* Cs2MgC2O6 in R-3m, No. 166: HSE06 theoretical smallest direct gap 4.805 eV
* TiCd2 in P4/nmm, No. 129: PBEsol (remark: doubtful) density of states within about 0.2 eV of the Fermi level 0.609 states/eV per atom
* ZrCuIn in P6_3/mmc, No. 194, keeping the ZrAuIn lattice: LDA density of states within about 0.2 eV of the Fermi level 0.360 states/eV per atom
* Sn5GeAs6 in Cm, No. 8: rVV10 bulk modulus 33 GPa
* Ge4TeSeS4 in P1, No. 1: HSE06 (remark: doubtful: it relaxed to a cell whose proportions differ from the given one's by over 8%) energy of formation -0.19 eV per atom
* cubic Cu3N, +1.5% strain applied along the [111] axis: MACE-MPA-0 (machine-learned potential) lowest optical phonon at the zone centre (negative if imaginary) 83.16 cm⁻¹
* Zn4S2SeTe in P4mm: HSE06 theoretical band gap 0.00 eV
* Mg3BN3 in P4/mmm, No. 123: PBEsol energy of formation -0.91 eV per atom